monoclinic Hf2PtS2Se4 (Cm, No. 8), uniaxial strain ε = -2% along [001] by rev-vdW-DF2 -> electron effective mass m* 1.32 m_0
trigonal Ga2AlPAs2 (P3m1, No. 156), at 3 gigapascals by PBEsol (remark: doubtful) -> electron effective mass m* 0.33 m_0
tetragonal CuCd2AlTe4 (I-42m, No. 121) by PBEsol -> electron effective mass m* 0.08 m_0
PdGeS4 (P2/m) by r2SCAN+D3(BJ) -> electron effective mass m* 0.36 m_0
orthorhombic CdAl2O4 (Imma, No. 74), (001) in-plane biaxial strain of +3% by HSE06 -> electron effective mass m* 0.31 m_0
dry ice (CO2), at 4 gigapascals by r2SCAN+D3(BJ) -> electron effective mass m* 0.78 m_0
rhombohedral Ba2LaTaO6 (R-3, No. 148), uniaxial strain ∥ [1-100]: +1.5%, transverse dimensions constant by r2SCAN (remark: doubtful) -> electron effective mass m* 0.83 m_0
C21H12OTe2 (P2/c) by PBEsol+D3 -> electron effective mass m* 2.12 m_0
AlB4N5 (I-4m2), -0.5% biaxial strain in the (100) plane by r2SCAN -> electron effective mass m* 0.49 m_0
pyrochlore Ca2Ta2O7 by LAK -> electron effective mass m* 0.73 m_0
monoclinic Al4PAsSb2 (Cm, No. 8) by mBJ -> electron effective mass m* 0.40 m_0
orthorhombic POCl3 (Pmn2_1, No. 31) by rev-vdW-DF2 -> electron effective mass m* 1.21 m_0
orthorhombic Ga3BP4 (Amm2, No. 38) by SCAN+rVV10 -> electron effective mass m* 0.42 m_0
monoclinic C14H8O2 (P2_1/c, No. 14), at 1.5 gigapascals by r2SCAN+D3(BJ) -> electron effective mass m* 2.35 m_0
monoclinic TaF3Br (C2/m, No. 12) by r2SCAN+D3(BJ) (remark: doubtful) -> electron effective mass m* 5.85 m_0
Cs3Rb2AuSbP (R3m) by PBEsol -> electron effective mass m* 0.22 m_0
rhombohedral Rb3K2LiAs2 (R-3m, No. 166) by r2SCAN -> electron effective mass m* 0.18 m_0
rhombohedral GaAl3BP5 (R3m, No. 160) by r2SCAN -> electron effective mass m* 0.21 m_0
orthorhombic K4Au2PBi (Amm2, No. 38), uniaxial strain ∥ [100]: +2%, transverse dimensions constant by HSE06 -> electron effective mass m* 0.40 m_0
C4H4O2 (P-1), at 4 GPa by r2SCAN+D3(BJ) (remark: doubtful) -> electron effective mass m* 2.67 m_0
orthorhombic C2H6Cl5TaTe (Cmc2_1, No. 36) by HLE17 (remark: doubtful) -> electron effective mass m* 8.29 m_0
C24H16S2 (P21/c), at 0.5 GPa by HSE06+D3 -> electron effective mass m* 1.93 m_0
triclinic C5H7N11O6 (P-1, No. 2) by TM -> electron effective mass m* 4.16 m_0
Li2SnF6 (P321) by r2SCAN+D3(BJ)-ATM -> electron effective mass m* 0.78 m_0
rhombohedral Li2CsAsI6 (R-3, No. 148) by HSE06 (remark: doubtful) -> electron effective mass m* 1.34 m_0
rhombohedral MgY2HfO6 (R-3, No. 148) by r2SCAN -> electron effective mass m* 0.71 m_0
monoclinic TiWO5 (C2/c, No. 15) by r2SCAN -> electron effective mass m* 0.68 m_0
monoclinic Ba2BiNbO6 (C2/m, No. 12) by HSE06 -> electron effective mass m* 0.48 m_0
orthorhombic ordered GeSe0.5Te0.5 (Pmn2_1, No. 31), (010) in-plane biaxial strain of -1.2% by r2SCAN+rVV10 (remark: doubtful: the gap is so narrow that the bands may be inverted) -> electron effective mass m* 0.36 m_0
monoclinic Cs2BaPb2Te4 (C2/m, No. 12), +3.6% shear deformation between [001] and [010] by r2SCAN -> electron effective mass m* 0.30 m_0
monoclinic GaI2 (Cm, No. 8) by HSE06 -> electron effective mass m* 1.00 m_0
monoclinic Si2H7NS (Cc, No. 9), (001) in-plane biaxial strain of -0.75% by HSE06 (remark: doubtful: the cells may differ in a second way, such as a distortion that only some of them made, so their differences needn't come from the stated change) -> electron effective mass m* 0.79 m_0